First-principles data

| compound | space group | case | theory | remark | result |
|---|---|---|---|---|---|
| diamond-cubic Ge | Fd-3m | interstitial Ge, at the measured lattice, charge +1, spin 1/2, about Cs symmetry, nucleus: Ge with 4 Ge at 2.44 to 2.45 Å, 5.68 Å from the atom with the most spin, mean of 2 alike | DD-PBE0 on HSE06 geometries | this charge is never the stable one; the isotropic part lacks core polarization | a_iso(⁷³Ge) -11.4 MHz; uniaxial part (A∥ − A_iso)/2 of the Ge-73 hyperfine tensor -1.23 MHz |
| Zr(OiPr)4 adsorbed on α-cristobalite SiO2(101) with 4.9 single silanols per nm² | - | coverage 0.61 per nm², reacted: ZrC12H29O4 (with H from the surface, on O) | ωB97M-V//r2SCAN+rVV10 | the same calculation in r2SCAN+rVV10 missed its lab check; counts from the monomer, though the vapour can be largely dimers; other products may be lower | reactive adsorption energy relative to the gas-phase molecule (negative = exothermic) -2.17 eV |
| AlCu | No. 12 | (100) surface plane, outer planes as cut: Al/Al/Cu/AlCu at depths of 0.0/0.3/0.5/1.5 Å, axes: 12.1 × 4.1 × 6.9 Å | RPBE//rev-vdW-DF2 | not checked against measurements | surface formation energy (at mid-range chemical potentials) 1.36 J/m2 |
| bare, unpassivated amorphous InGaZnO4 | - | surface Ga atom (bonded to 3 O, and to Co of the adsorbate; 1.9 Å below the adsorbate-free surface's top heavy atom) beside intact adsorbed CoCp(CO)2, coverage 0.86 per nm² | HSE06 ΔSCF on r2SCAN+rVV10 geometries | its lab check passed, but had no case like this; one small patch, and a learned potential made the glass; a bond of the surface opens | Ga 2p3/2 relative binding energy (substrate line set to zero) -0.50 eV |
| zinc blende GaN with Mg on 33.3% of the cation sites and Ta on 16.7% of the cation sites | - | stress-free, one quasi-random Ga24Mg16Ta8N48 cell | HSE06 on r2SCAN+rVV10 geometries | not checked against measurements | relative energy with respect to the wurtzite phase 67.9 meV per formula unit |
| antipolar orthorhombic (Pbca) HfO2 with Ti on 6.25% of the cation sites | - | clamped to the polar phase's (111) plane at +2% biaxial strain, in its own lowest orientation, one quasi-random Hf30Ti2O64 cell | PBEsol | not checked against measurements | min(apc, bpc, cpc) 5.024 Å; median of the three pseudocubic lattice parameters 5.069 Å; length of the longest pseudocubic cell edge 5.252 Å |
| amorphous W2C with one W atom replaced by Mg | - | mean over sites | PBEsol on r2SCAN geometries | not checked against measurements; a learned potential made the glass | site-substitution energy against elemental bulk Mg and W 0.40 eV |
| Ta at the Σ7 (0001) twist grain boundary in hcp Ru | - | substituting on the most compressed Ru site, one solute atom per 1.33 nm² | r2SCAN | this method missed its lab check | E_seg vs. substitutional solute in bulk Ru (E_seg < 0: segregation favored) -0.02 eV |
| single gas-phase pair of neutral Xe and W atoms | - | lowest electronic state found, head-on collision, by centre-of-mass energy | scalar-relativistic CCSD(T) | not checked against measurements; lacks spin-orbit coupling, which matters here | apsis of the collision at 1 eV 2.484 Å; apsis of the collision at 10 eV 1.882 Å; apsis of the collision at 30 eV 1.603 Å; apsis of the collision at 100 eV 1.291 Å |
| Ruddlesden-Popper Sr3Ti2O7 with 1 Ba for Sr in 2 formula units | - | stress-free, space group Cmmm | HSE06 on r2SCAN+rVV10 geometries | not checked against measurements | calculated E_gap 3.43 eV |
| Si4O5N2 on a Si(001) substrate | - | Si dangling bond (backed by three Si, a centre of the Pb family) near the interface, 0.9 Å into the Si from interface 1, total charge 0, reaction: Si-H + H′2 → Si-H′ + HH′ | HISS | one path at one site in one model; the same calculation in HSE06 missed its lab check | forward activation energy 2.23 eV; ETS − EFS 2.10 eV; energy difference between final and initial states, E_f − Ei 0.13 eV |
| gas-phase dissociative electron attachment e⁻ + SiF2(NEtMe) → SiF(NEtMe) + F⁻ | - | - | PBE0-D3(BJ)//ωB97X-D3(BJ) | not checked against measurements | thermodynamic threshold energy at 0 K 1.26 eV |
| OH⁻-induced splitting of GeHF2-SiH3 (SiGe model cluster) at its Ge–Si bond under aqueous conditions | - | 3 further explicit waters, etchant at 1 mol/L, associative path | ωB97M-V/SMD//B3LYP-D4 | this method missed its lab check | relative Gibbs energy of the pre-reactive complex (25 °C, separated reactants as zero) 31.5 kJ/mol; Gibbs free energy of the first intermediate (adduct) relative to the separated reactants at 25 °C -49.7 kJ/mol; G(INT2) − G(separated reactants) at 25 °C (bond broken, new group on the center) 78.5 kJ/mol; Gibbs free energy of the product complex relative to the separated reactants at 25 °C -83.3 kJ/mol |
| Ir(111) surface with a 1/4 ML (2×2) oxygen overlayer in fcc hollow sites | - | N atom (bonded to 3 Ir of the surface) of adsorbed atomic N, coverage 0.98 per nm² | r2SCAN ΔSCF on r2SCAN+rVV10 geometries | not checked against measurements | N 1s BE shift from N with 3 bonded H neighbors in NH3 vapor (WF of the adsorbate-free surface added) -2.69 eV; initial-state N 1s binding energy shift (vs. N bound to 3 H in gaseous NH3, work function of the adsorbate-free surface added) 3.25 eV; relaxation contribution to the N 1s chemical shift relative to N bonded to 3 H in the free NH3 molecule, after addition of the adsorbate-free substrate's work function -5.94 eV |
| the gas-phase dissociative ionization e⁻ + InH3(NCMe) → InH2(NCMe)⁺ + H + 2 e⁻ | - | NCMe: acetonitrile | CCSD(T)//ωB97X-D3(BJ) | not checked against measurements | thermodynamic threshold energy at 0 K 8.51 eV |
| hydroxylated (0001) surface of α-Al2O3 with a bridging OH coverage of 15.3 per nm² | - | ordered monolayer of the silanetriol C8H20O3Si (O-H* + R-Si(OH)3 → O-Si(OH)2R* + H2O, R = octyl), 3.41 molecules per nm², 2 per cell | optB88-vdW on rev-vdW-DF2 geometries | this kind of calculation missed its lab check; such changes were mostly too negative; the silanes aren't cross-linked | coating-induced vacuum level shift without band bending 1.55 eV |
| the gas-phase ion-pair formation e⁻ + IrCl2Br2 → IrClBr2⁺ + Cl⁻ + e⁻ | - | - | B2GP-PLYP-D3(BJ)//ωB97X-D3(BJ) | not checked against measurements; a ground state's spin is unsure | thermodynamic threshold energy at 0 K 7.92 eV |
| gas-phase reaction Al(NMe2)(OH)2 → Al(OH)2 + NMe2 | - | - | PBE0-D3(BJ) | - | Al-L bond length in the reactant (L = leaving ligand, bound through N) 1.763 Å; cumulative Wiberg-Mayer bond order of the leaving ligand to the remaining fragment 0.84; relaxed force constant of the bond that breaks 402 N/m; Bader charge of the leaving ligand in the reactant -0.80 e; vertical electronic dissociation energy (unrelaxed fragments) 377 kJ/mol |
| solid Al(C11H22N3Si2)(Me)2 (C11H22N3Si2 has SMILES C[Si](C)(C)[N-]c1cccc(N[Si](C)(C)C)n1) | - | molecular crystal, space group P21/c, 4 formula units per primitive cell | r2SCAN-D4//rev-vdW-DF2 | the same calculation in rev-vdW-DF2 missed its lab check on differences between like compounds | static energy of sublimation ΔE_sub, phonons and molecular vibrations excluded 109.5 kJ/mol; heat of sublimation at 298 K (approximated as static energy − 2RT) 104.6 kJ/mol; D4 vdW part of the vibrationless sublimation energy 74.0 kJ/mol |
| SiBr3Cl* → SiBr3* + Cl* on the Si-terminated Mo3Si(110) surface | - | - | rev-vdW-DF2 | DFT didn't follow the whole path | dTS(Cl-Si), breaking bond 2.12 Å; ν‡ (magnitude of the imaginary frequency, fixed slab) 67 cm⁻¹; Q_ads^TS (Bader, net) -0.23 e; zero-point energy correction to the forward activation energy -0.02 eV |
| aqueous [Au(C5H7O2)(H2O)3]²⁺ ion | - | square planar, singlet, ligand bound by 1 C; ligand, in any protonation state: acetylacetonate | B3LYP-D4/C-PCM with 12 explicit outer waters | - | ⟨r(Au–C_lig)⟩ 2.089 Å; average gold–water bond length 2.047 Å; number of solute–outer water hydrogen bonds with the solute as donor 5; number of hydrogen bonds donated to the solute by outer-shell water molecules 1 |
| amorphous multicomponent oxide with In, Ga and Zn cations in a mole ratio of 1:1:2 | - | Ga atom (bonded to 5 O at 1.89 to 2.08 Å), defect-free, quenched sample 2 | HSE06 on r2SCAN geometries | such values missed their lab check; a learned potential made the glass | nuclear quadrupole coupling constant C_Q of ⁷¹Ga -11.5 MHz |
| hydroxylated monoclinic ZrO2(-111), with 2.3 terminal OH, 2.3 bridging OH and 2.3 H2O per nm² | - | etch step *Zr + *OH + HCl(g) → *Zr-Cl + H2O(g) (HCl turning OH into H2O), 1.33 nm² cell | HSE06-D3(BJ)//r2SCAN+rVV10 | not checked against measurements; no saddle was found | ΔE_overall (maximum of later-state minus earlier-state energy, incl. desorption) 1.09 eV |
| wurtzite GaN with Gd on 8.33% of the cation sites | - | (0001) film at +3% biaxial strain, one quasi-random Ga44Gd4N48 cell | r2SCAN+rVV10 | this method missed its lab check | ordinary component of the high-frequency dielectric tensor, E ⊥ c 5.92; ε∞ parallel to c 5.86 |